1. amorphous Ga-Zn-O with Ga:Zn = 1:5, Zn atom (with a share of the trapped electrons; neighbours O at 1.89 and 2.11 Å; nearest metal Zn at 2.40 Å; 4.18 Å from the defect) at interstitial H (charge -1; as a hydroxyl; nearest metals Zn at 2.3 Å, Zn at 2.3 Å, Ga at 2.4 Å, Zn at 2.4 Å and Zn at 2.6 Å): DFT-r2SCAN (remark: such values missed their lab check; a learned potential made the glass; it may ionize in a larger cell; metals trap two of the electrons, and in HSE06 such forms are almost never as stable as charge +1; the sign means little, as η is near 1) ⁶⁷Zn C_Q -42.2 MHz, asymmetry η_Q of the quadrupole coupling tensor 0.92